Mg₇Ga₄ intermetallic (space group P6̄m2, No. 187) by LDA -> electronic DOS in a window of about ±0.4 eV centered on the Fermi energy 0.323 states/eV per atom
WPd3 (space group I4/mmm), (100) surface, 5.8 Å film by WC -> work function φ 4.7 eV
Cd5HgS2Se4 (space group P3), Au substituting for Cd (next to 1 S and 3 Se), 1 in 15 by r²SCAN -> theoretical width of the largest electronic gap close to E_F 0.467 eV, theoretical gap between the highest occupied and lowest unoccupied levels 0.000 eV
AgC4N3 (space group Ima2), Br substituting for Ag, 1 in 4 by r2SCAN+rVV10 -> substitution energy E_sub 1.2 eV
ZrTi3Fe4 (space group P4/mmm), neutral Fe-on-Ti antisite (site 3 of 3), 32-atom cell, from the pure elements by optPBE-vdW (remark: doubtful: it includes the strain energy of another functional's geometry) -> formation energy 1.4 eV
Hf₄SSe₉Ta (space group P1, No. 1), neutral Se vacancy defect (Vac_{Se}) (site 8 of 9), supercell of 30 atoms by HSE06+D3(BJ) -> electronic DOS in a window of about ±0.4 eV centered on the Fermi energy 0.069 states/eV per atom
Ta3Si2 (space group P4/mbm) by r²SCAN -> theoretical band gap E_g 0.0 eV
strontium copper germanide (SrCu₃Ge₂) (space group C2/m, No. 12), (100) facet, 14.2 Å thick layer by r2SCAN+D3(BJ)+SOC -> electronic DOS in a window of about ±0.2 eV centered on the Fermi energy 0.293 states/eV per atom
magnesium bismuth oxide (Mg₂BiO₄) (space group I4₁/amd, No. 141), neutral C in an interstitial position (Cᵢ), supercell of 28 atoms by LDA -> electronic DOS in a window of about ±0.4 eV centered on the Fermi energy 0.001 states/eV per atom
Hg3AsS4Br (space group P63mc), Au substituting for Hg, 1 in 12 by r²SCAN (remark: doubtful) -> substitution energy E_sub 1.4 eV
Au₃Cu₂Zn₃ intermetallic (space group P6̄2m, No. 189), (101̄0) facet, 18.1 Å thick layer by r²SCAN -> theoretical band gap E_g 0.0 eV
ReS₂Se₂W (space group Cm, No. 8), two-dimensional (2D) nanosheet, 1L by rev-vdW-DF2 -> electronic DOS in a window of about ±0.2 eV centered on the Fermi energy 0.451 states/eV per atom
strontium gold fluoride (SrAuF₄) (space group I4/mcm, No. 140), neutral Sr vacancy defect (Vac_{Sr}), 24-atom supercell, referenced to the pure elements by vdW-DF3-opt1 (remark: doubtful: it includes the strain energy of another functional's geometry) -> formation energy 8.8 eV
Ni₃Fe intermetallic (space group R3̄m, No. 166), (112̄0) facet, 6.2 Å thick layer by r²SCAN -> work function φ 4.2 eV
YNi₂CuGa₄ intermetallic (space group R3̄m, No. 166) by r2SCAN+rVV10 -> E_form -0.4 eV/atom
Sr₂Ca₂Mg intermetallic (space group I4/mmm, No. 139) by PET-OMAD-S (machine-learned potential) -> Hill shear modulus 8.67 GPa, Hill-averaged Young's modulus 22.11 GPa, elastic constant C11 27.60 GPa, elastic constant C12 7.73 GPa, elastic constant C13 14.58 GPa, elastic constant C33 18.39 GPa
MgCd5S4Te2 (space group P3m1), neutral S vacancy (site 2 of 4), 36-atom cell by HSE -> average outward displacement of the defect's nearest neighbors -0.276 Å, largest displacement magnitude among host-lattice atoms 0.711 Å
Al₂GeS (space group I4̄2d, No. 122), (110) facet, 9.9 Å thick layer by r²SCAN -> surface energy σ 0.8 J/m^2
S₂Se₂V₅ (space group C2/m, No. 12), (001) facet, 19.3 Å thick layer by PET-OMat-S (machine-learned potential) -> surface energy σ 0.5 J/m^2
BGe₁₀Sn (space group P1, No. 1), dopants far apart by r²SCAN (remark: doubtful) -> pair interaction energy (negative = attractive) 0.090 eV
GeIr₂Mg₄Si (space group P6̄m2, No. 187), (112̄0) facet, 8.4 Å thick layer by r²SCAN -> surface energy σ 1.4 J/m^2
scandium nitride (Sc₆N₅) (space group C2/m, No. 12) by r²SCAN -> volume per atom 13 Å³/atom
RuRhAl₂ intermetallic (space group Fm3̄m, No. 225) by GGA-PBEsol -> electronic DOS in a window of about ±0.2 eV centered on the Fermi energy 0.300 states/eV per atom, average v_F 7.856 10⁵ m/s
lanthanum gold sulfide (LaAuS₂) (space group R3̄m, No. 166) by HSE -> theoretical smallest valence-to-conduction band gap at the same k-point 3.618 eV